Computed values

According to r2SCAN+rVV10, a (10-1)-oriented surface of La3NSb3 in C2/m has a specific surface energy of 0.74 J/m².

At the r2SCAN level, MnThU3N8 in I4mm shows a crystal density of 11.30 g/cm^3, an energy relative to the most stable decomposition products of 54 meV per atom and a crystal binding energy relative to isolated atoms of 6.38 eV atom⁻¹.